Compound	Space group	System	Functional	Remark	Result
Si(100)-2×1 surface saturated with H–Si–Si–NH2 dimers, all oriented the same way within a row	-	Hf atom (bonded to 4 Cl, and to 2 N of the surface) of intact adsorbed HfCl4, 0.85 nm⁻² coverage	HSE06 ΔSCF on r²SCAN+rVV10 geometries	not checked against measurements; less sure, as electrons probably drifted into a level that the hole pulls down; less sure for a transition metal in a compound	Hf 4f7/2 binding energy shift relative to Hf bonded to 4 Cl in gas-phase HfCl4 -3.06 eV
M-phase (P21/c) Hf0.5Zr0.5O2 (-111) film with 3 layers of metal ions and vacuum on both sides	-	Hf/Zr/Hf/Zr plane sequence, 4 O replaced per side per 44 Å² cell, with 2 F for every O removed	one-shot HSE06 on r²SCAN+rVV10 orbitals and geometries	not checked against measurements; the k-mesh can miss a band edge	electron affinity from the bulk CBM, averaged over both surfaces 5.05 eV
Ge	Fd-3m	in shear on (110) along [001], other stresses relaxed	HSE06 on r²SCAN geometries	the same calculation in r2SCAN missed its lab check; a rough estimate, from a coarse k-mesh	theoretical strength in shear τ_th (estimated at the strain of the r²SCAN stress peak) 13.5 GPa
P42/nmc tetragonal ZrO2:(Gd,F), Gd on 6.25% of cation sites, F on 3.12% of anion sites	-	fully relaxed Zr30Gd2O62F2 supercell, one special quasi-random structure	DFT (LDA)	not checked against measurements	smallest pseudocubic lattice constant 5.054 Å; intermediate-length cell edge in the pseudocubic setting 5.065 Å; largest of the three pseudocubic cell lengths 5.126 Å
SiO2 (amorphous, surface OH: 4.1 nm⁻²)	-	band of the Si-O stretch of OH bonded to Si (mixed with the motion of the slab's own bonds; 2 modes per cell) at the reacting site after the step O-H* + O-SiMe2(NMe2)* → (O)2SiMe2* + HNMe2 (earlier: SiMe2(NMe2)2 binds at O-H and loses NMe2 as HNMe2), A_cell = 1.5 nm²	rev-vdW-DF2	one small patch, and a learned potential made the glass; the product may have lower forms	average length of the stretching bonds 1.624 Å
TiO2 in the rutile structure with Ti partially replaced by Al and Ta (1 and 1, respectively, in 8 formula units)	-	epitaxial (110) film at a biaxial strain of 0%, most stable of the arrangements tested, Cm phase	r²SCAN+rVV10	not checked against measurements; for one orientation of the dopants	average Ti bond length 1.950 Å; shortest Ti–ligand distance 1.829 Å; effective number of neighbours coordinating titanium 5.8; max. Ti displacement from ideal site 0.16 Å; average Al bond length 1.919 Å; shortest Al–ligand distance 1.889 Å
anatase TiO2 co-doped with 2 Al and 2 Ta on Ti sites per 8 formula units	-	lowest-energy config. found, stress σ = 0, s.g. C222, ideal anatase axes a ≤ b	PBEsol on r²SCAN+rVV10 geometries	not checked against measurements	average BEC of Al along a 3.58 e; mean Born charge of aluminum in the b direction 3.58 e; mean Born effective charge Z*_cc of Al 3.47 e; average BEC of O along a -2.79 e; mean Born charge of oxygen in the b direction -2.79 e; mean Born effective charge Z*_cc of O -2.54 e
4H-SiC	P63mc, No. 186	Al_Si–H_i center, 4H polytype, charge -1, spin 1/2, on the quasi-cubic site of Si, about Cs symmetry, nucleus: Si with 4 C at 1.85 to 1.90 Å, 3.89 Å from the atom with the most spin, mean of 2 alike	DFT-HSE06	this charge is never the stable one; the isotropic part lacks core polarization	²⁹Si Fermi contact term -40.6 MHz; axial spin-dipolar term b of the ²⁹Si A-tensor (A∥ = a_iso + 2b) -4.47 MHz
Mo (110), bare	-	butylamine adsorbed, slab cell with a surface area of 1.12 nm²	transition-state theory on optB88-vdW//r²SCAN+rVV10	not checked against measurements	Arrhenius activation energy of molecular desorption at 250 °C 1.49 eV; log10 of the rate constant for non-dissociative desorption in s⁻¹ at 150 °C 0.1; log10 of the rate constant for non-dissociative desorption in s⁻¹ at 250 °C 3.5; log10 of the rate constant for non-dissociative desorption in s⁻¹ at 350 °C 5.8; log10 of the rate constant for non-dissociative desorption in s⁻¹ at 450 °C 7.4
Si3N4	P63/m, No. 176	(11-20) facet, β-Si3N4-type structure, 19.0 Å slab, relaxed in the 1×1 cell, a cut that shares one atomic plane's atoms between the two sides, with N outermost on both sides, for the outermost N atom	DFT-r2SCAN	-	outward relaxation relative to the bulk-terminated position -0.23 Å; in-plane displacement from the bulk position 0.73 Å; QTAIM atomic charge -2.15 e; closest N-Si contact 1.585 Å
F on O's site in a stack of amorphous HfO2 between TiN(001) electrodes with 5.2 more O per nm²	-	1.9 Å from the electrode's outer plane at interface 1, at a site bonded to 1 Hf + 1 Ti, 8.6×10¹³ per cm²	LAK	one site in one model	defect-induced gain in Bader electrons of the electrode 0.28; net Bader charge of the F atom -0.77 e
gas-phase reaction ZrCl2(OH)2 → ZrCl(OH)2 + Cl	-	-	ωB97M-V//PBE0-D3(BJ)	not checked against measurements	bond strength as the dissociation enthalpy at T = 298 K 490.6 kJ/mol; reaction Gibbs free energy at 298 K and 1 bar 452 kJ/mol; reaction Gibbs free energy at 500 K and 1 bar 426 kJ/mol; reaction Gibbs free energy at 700 K and 1 bar 400 kJ/mol